Computed values

Ba4AsH5 (C2/m)
functional: HSE06
theoretical minimum direct energy gap: 2.18 eV
theoretical band gap with SOC: 1.82 eV

K4LaCe3S8 (R-3m)
functional: r²SCAN+rVV10
site-resolved magnetic moment (Ce): 0.99 μ_B

TeOF<sub>2</sub> (P2<sub>1</sub>)
functional: HSE06
theoretical minimum direct energy gap: 5.69 eV
theoretical band gap with SOC: 5.54 eV
theoretical minimum vertical band gap in the presence of SOC: 5.56 eV

VPO4 (Pnma)
functional: r²SCAN+U
3d-projected electron count per V site in the occupied bands: 3.1
band center ε_3d − E<sub>VBM</sub> of occupied V states: -2.36 eV
3p-projected electron count per P site in the occupied bands: 1.0
band center ε_3p − E<sub>VBM</sub> of occupied P states: -6.91 eV
2p-projected electron count per O site in the occupied bands: 5.0
band center ε_2p − E<sub>VBM</sub> of occupied O states: -4.69 eV